15R-ZnS (R3m) | PBE | lattice constant a 3.849 Å | lattice constant c 47.22 Å | density 4.007 g/cm³ | mean distance to the nearest neighbour 2.357 Å | shortest distance from S to its first shell of neighbours 2.357 Å | longest distance from S to its first shell of neighbours 2.363 Å; vs observed: a = 3.822, c = 46.79 Å (15R, hexagonal axes); ZnS (phase not stated): density = 4.09 g/cm³ (300 K)
Nb5Ge3 (I4/mcm), +2% biaxial strain in the (001) plane | r2SCAN | lattice constant a 6.816 Å | lattice constant c 11.84 Å | density 8.239 g/cm³ | mean distance to the nearest neighbour 2.655 Å | shortest distance from Nb to its first shell of neighbours 2.649 Å | longest distance from Nb to its first shell of neighbours 3.226 Å; vs observed: unstrained Nb5Ge3 (W5Si3 type, I4/mcm): a = 10.146, c = 5.136 Å, density = 8.55 g/cm³ (X-ray density)